According to DFT-r2SCAN, the (010) face of Ti2Pt3 (Cmcm) has a work function φ of 4.63 eV. According to DFT-r2SCAN, the (231) face of TaPt4 (I4/m) has a work function φ of 5.10 eV. At the DFT-r2SCAN level, the (411) face of HfPt8 (I4/mmm) shows a work function φ of 5.20 eV. According to DFT-r2SCAN, the (10-12) face of YFe3 (P63/mmc) has a work function φ of 3.30 eV. At the DFT-r2SCAN level, the (21-31) face of Hf2Mn3Ni (R-3m) shows a work function φ of 3.75 eV. At the DFT-r2SCAN level, the (11-20) surface of Fe3Al2Ge (P63/mmc) shows a work function φ of 3.88 eV. At the DFT-r2SCAN level, the (011) face of LaNi3B (Imma) (non-spin-polarized) shows a work function φ of 3.03 eV. At the DFT-r2SCAN level, the (113) face of HfZr2O (Pnna) shows a work function φ of 3.69 eV. According to DFT-r2SCAN, the (110) face of Nb2NiSi2 (Immm) (non-spin-polarized) has a work function φ of 4.68 eV. According to DFT-r2SCAN, the (10-12) face of YPt2Sn (P63/mmc) has a work function φ of 3.87 eV. According to DFT-PBEsol, the (121) face of ScHf4TaGe4 (P4/m) has a work function φ of 3.94 eV. At the DFT-r2SCAN level, the (221) surface of Ta4GaB (P4/mcc) shows a work function φ of 4.22 eV. According to DFT-r2SCAN, the (01-11) surface of Ti2W (P-3m1) has a work function φ of 4.54 eV. According to DFT-r2SCAN, the (001) face of Hf3Se2 (I4/mmm) has a work function φ of 3.92 eV. According to DFT-r2SCAN, the (110) face of Ca2SiN2 (P42/mbc) has a work function φ of 3.10 eV. At the DFT-r2SCAN level, the (105) face of YCo2B2 (I4/mmm) (non-spin-polarized) shows a work function φ of 3.30 eV. At the DFT-r2SCAN level, the (001) face of NbGeSb (P4/nmm) shows a work function φ of 4.96 eV. According to DFT-r2SCAN, the (112) face of PdCu5Ga2 (P-4m2) has a work function φ of 4.83 eV. At the DFT-r2SCAN level, the (100) surface of Mg (Im-3m) shows a work function φ of 3.45 eV. Experimentally, Mg (P63/mmc) has a work function of 3.67 eV (average over surfaces). According to DFT-r2SCAN, the (211) surface of YPd (Pm-3m) has a work function φ of 3.07 eV. According to DFT-r2SCAN, the (101) face of LaNiCuSn2 (P4/nmm) (non-spin-polarized) has a work function φ of 3.26 eV. According to r²SCAN+rVV10, the (01-13) face of hexagonal Sb2Te (P-3m1) has a work function φ of 4.36 eV. According to DFT-r2SCAN, the (10-14) surface of Sc2MgO (R-3m) has a work function φ of 3.32 eV. According to r²SCAN+rVV10, the (11-22) face of NiAs-type aluminum arsenide (P63/mmc) has a work function φ of 5.09 eV.